DFT results

Calculations on MgZn2O3 [Cmc21] with PET-MAD-S 1.6 (machine-learned potential) yield a cell volume per atom of 12 Å³ per atom.
With GGA-PBEsol, we obtain for InB4Sb5 [R3m] a cell volume per atom of 21 Å³ per atom.
Calculations on InGaAl2N4 [I-4] with PBE+D3 yield a cell volume per atom of 12 Å³ per atom.
With SevenNet-l3i5 (machine-learned potential), we obtain for PbCaSn2O6 [P4/mmm] a cell volume per atom of 14 Å³ per atom.